Mg2Pb3S3Se2 (space group R-3m), (10-10) in-plane biaxial strain of -1% by MACE-MPA-0 (machine-learned potential) => strain energy 1.324 meV/atom, mean biaxial stress (tension positive) -0.868 GPa